Formula  Space group  Case  experiment  Method  Result
SnGe2N4  Imma  -  -  GGA-PBEsol  cell parameter a 6.010 Å; length of lattice vector b 6.050 Å; cell parameter along the c axis 8.504 Å; mass density 6.873 g cm⁻³; average distance from each atom to its closest neighbor 1.961 Å; shortest N–X distance (X in the first shell) 1.888 Å
Pb3HfNb2O9  Cmmm  external pressure of 6 GPa  -  GGA-PBEsol  cell parameter a 5.743 Å; length of lattice vector b 16.95 Å; cell parameter along the c axis 4.021 Å; mass density 9.587 g cm⁻³; average distance from each atom to its closest neighbor 2.162 Å; ⟨dNN⟩ (Nb site, 6-fold coordination) 2.000 Å
Co5Cu3  Fmm2  biaxially strained by -1% in the (010) plane  -  GGA-PBEsol  cell parameter a 4.878 Å; length of lattice vector b 8.188 Å; cell parameter along the c axis 8.493 Å; mass density 9.502 g cm⁻³; average distance from each atom to its closest neighbor 2.437 Å; shortest Cu–X distance (X in the first shell) 2.428 Å
Ca2VFeO5  Cc  -  -  PBE+U  cell parameter a 15.94 Å; length of lattice vector b 5.642 Å; cell parameter along the c axis 5.539 Å; β angle of the conventional unit cell 110.2 deg
BaHfInSi2  Cmmm  -  -  GGA-PBE  cell parameter a 10.94 Å; length of lattice vector b 11.51 Å; cell parameter along the c axis 3.894 Å; mass density 6.593 g cm⁻³; average distance from each atom to its closest neighbor 2.778 Å; shortest Si–X distance (X in the first shell) 2.353 Å
MgZnO2  Cm  external pressure of 3 GPa  -  GGA-PBEsol  cell parameter a 11.60 Å; length of lattice vector b 3.249 Å; cell parameter along the c axis 5.571 Å; mass density 4.367 g cm⁻³; average distance from each atom to its closest neighbor 1.952 Å; shortest Zn–X distance (X in the first shell) 1.947 Å
W2MoO9  P-3m1  +1.6% uniaxial strain along [0001]  -  GGA-PBEsol  cell parameter a 5.346 Å; cell parameter along the c axis 6.690 Å; mass density 6.094 g cm⁻³; average distance from each atom to its closest neighbor 1.902 Å; shortest W–X distance (X in the first shell) 1.907 Å; longest W–neighbour distance in the first coordination sphere 1.907 Å
InGaAl2N4  P3m1  biaxially strained by +1% in the (11-20) plane  -  GGA-PBEsol  cell parameter a 3.242 Å; cell parameter along the c axis 21.34 Å; mass density 5.079 g cm⁻³; average distance from each atom to its closest neighbor 1.938 Å; shortest In–X distance (X in the first shell) 2.077 Å; longest In–neighbour distance in the first coordination sphere 2.192 Å
Ta9Co2S6  P-62m  -  -  GGA-PBE  cell parameter a 10.28 Å; cell parameter along the c axis 3.346 Å; mass density 10.52 g cm⁻³; average distance from each atom to its closest neighbor 2.463 Å; shortest Ta–X distance (X in the first shell) 2.413 Å; longest Ta–neighbour distance in the first coordination sphere 2.552 Å
GeSi2O6  C222  biaxially strained by +2.25% in the (001) plane  -  GGA-PBE  cell parameter a 5.278 Å; length of lattice vector b 9.301 Å; cell parameter along the c axis 5.532 Å; mass density 2.749 g cm⁻³; average distance from each atom to its closest neighbor 1.642 Å; shortest Ge–X distance (X in the first shell) 1.750 Å
Cd2SSe  I212121  -  -  r2SCAN meta-GGA  cell parameter a 6.011 Å; length of lattice vector b 6.012 Å; cell parameter along the c axis 24.02 Å; mass density 5.141 g cm⁻³; average distance from each atom to its closest neighbor 2.576 Å
SrCaHf2O6  P4/mmm  external pressure of 6 GPa  -  GGA-PBE  cell parameter a 5.761 Å; cell parameter along the c axis 4.073 Å; mass density 7.131 g cm⁻³; average distance from each atom to its closest neighbor 2.205 Å; shortest Hf–X distance (X in the first shell) 2.037 Å; longest Hf–neighbour distance in the first coordination sphere 2.037 Å
HfZrSnGeO8  Pm  -1.5% uniaxial strain along [001]  -  GGA-PBEsol  cell parameter a 4.755 Å; length of lattice vector b 3.159 Å; cell parameter along the c axis 9.300 Å; mass density 7.004 g cm⁻³; average distance from each atom to its closest neighbor 1.995 Å; shortest Hf–X distance (X in the first shell) 2.052 Å
ZrWS4  P2/m  at 0.5 GPa  -  rev-vdW-DF2  cell parameter a 5.774 Å; length of lattice vector b 3.388 Å; cell parameter along the c axis 5.899 Å; mass density 5.804 g cm⁻³; average distance from each atom to its closest neighbor 2.460 Å; shortest Zr–X distance (X in the first shell) 2.538 Å
InGa6Sb7  R3m  uniaxially strained by -1% along [11-20]  -  GGA-PBE  cell parameter a 4.440 Å; cell parameter along the c axis 76.21 Å; mass density 5.340 g cm⁻³; average distance from each atom to its closest neighbor 2.699 Å; shortest Ga–X distance (X in the first shell) 2.684 Å; longest Ga–neighbour distance in the first coordination sphere 2.709 Å
Ni2PAs  Amm2  -1% biaxial strain in the (001) plane  -  GGA-PBEsol  cell parameter a 4.859 Å; length of lattice vector b 3.460 Å; cell parameter along the c axis 18.42 Å; mass density 7.184 g cm⁻³; average distance from each atom to its closest neighbor 2.317 Å; shortest P–X distance (X in the first shell) 2.264 Å
PbGe2C  P3m1  external pressure of 4 GPa  -  r2SCAN+rVV10  cell parameter a 3.185 Å; cell parameter along the c axis 8.341 Å; mass density 8.259 g cm⁻³; average distance from each atom to its closest neighbor 2.202 Å; shortest Pb–X distance (X in the first shell) 2.425 Å; longest Pb–neighbour distance in the first coordination sphere 2.425 Å
SnTiC2  R-3m  -  -  GGA-PBEsol  cell parameter a 3.214 Å; cell parameter along the c axis 15.55 Å; mass density 6.825 g cm⁻³; average distance from each atom to its closest neighbor 2.238 Å; shortest C–X distance (X in the first shell) 2.211 Å; longest C–neighbour distance in the first coordination sphere 2.318 Å
Mg2CoSi2O7  P-421m  -  -  PBE+U  cell parameter a 7.614 Å; cell parameter along the c axis 5.002 Å
Nb4Cr2Ga5  Ibam  -  -  GGA-PBE  cell parameter a 8.022 Å; length of lattice vector b 16.94 Å; cell parameter along the c axis 5.068 Å
MgZn3Fe8O16  P-4m2  -  -  PBE+U  cell parameter a 6.027 Å; cell parameter along the c axis 8.566 Å
Zr4Co4BiSb3  P-43m  -  -  GGA-PBE  cell parameter a 6.128 Å; mass density 8.479 g cm⁻³; average distance from each atom to its closest neighbor 2.642 Å
Ru  -  -  a = 2.71, c = 4.28 Å (hcp, 298 K), density = 12.41 g/cm³ (hexagonal, 293 K)  GGA-PBEsol  cell parameter a 2.692 Å; cell parameter along the c axis 4.245 Å; mass density 12.60 g cm⁻³; average distance from each atom to its closest neighbor 2.631 Å; shortest Ru–X distance (X in the first shell) 2.631 Å; longest Ru–neighbour distance in the first coordination sphere 2.692 Å
α-Si3N4  -  biaxially strained by +0.5% in the (0001) plane  unstrained Si3N4 (α, P31c): a = 7.752, c = 5.62 Å (wool, X-ray diffraction), density = 3.2 g/cm³ (300 K)  GGA-PBE  cell parameter a 7.848 Å; cell parameter along the c axis 5.645 Å; mass density 3.094 g cm⁻³; average distance from each atom to its closest neighbor 1.743 Å; shortest N–X distance (X in the first shell) 1.736 Å; longest N–neighbour distance in the first coordination sphere 1.763 Å